DFT results

r²SCAN gives an O atom (bonded to 1 In, 1 Ga and 1 Zn at 1.80 to 2.11 Å) in InGaZnO$_4$ quenched into the amorphous state at 270 K ps⁻¹ (quenched structure 7, no defects) (remark: such values missed their lab check; a learned potential made the glass) a ¹⁷O C_Q of 3.75 MHz and an asymmetry parameter of the nuclear quadrupole interaction of 0.89.